Relaxed structures from a DFT study of the gas-phase protolysis WBr5 + HCOOH → W(HCOO)Br4 + HBr

They can include metastable forms and fragments. Learned potentials proposed many of the starting structures.

A free molecule (4 Br, 1 C, 1 H, 2 O and 1 W atoms, doublet), relaxed in ωB97X-D3(BJ):
9
pbc="F F F"
W 0.003 -0.521 -0.671
Br -2.43 -0.445 -0.504
Br -0.12 -2.873 -1.045
Br 0.176 0.524 -2.767
Br 2.4 -0.731 -0.257
O -0.086 -0.222 1.403
C -0.007 1.054 1.351
H -0.018 1.649 2.278
O 0.081 1.564 0.212

The reactants' complex (5 Br, 1 C, 2 H, 2 O and 1 W atoms, doublet), relaxed in ωB97X-D3(BJ):
11
pbc="F F F"
W -0.016 -0.692 -1.115
Br 2.269 -0.805 -0.312
Br -2.335 -0.044 -1.23
Br -0.639 -2.087 0.919
Br 0.602 0.692 -3.003
Br -0.056 -2.656 -2.455
O 0.053 1.186 0.084
C 0.083 1.479 1.277
H 0.196 2.534 1.577
O -0.004 0.667 2.282
H -0.153 -0.274 1.975

A free molecule (4 Br, 1 C, 1 H, 2 O and 1 W atoms, doublet), relaxed in ωB97X-V:
9
pbc="F F F"
W 0.008 -0.46 -0.694
Br -2.45 -0.229 -0.689
Br -0.133 -2.842 -0.68
Br 0.172 0.484 -2.879
Br 2.464 -0.52 -0.443
O -0.092 -0.338 1.427
C -0.015 0.925 1.396
H -0.027 1.533 2.315
O 0.074 1.447 0.247
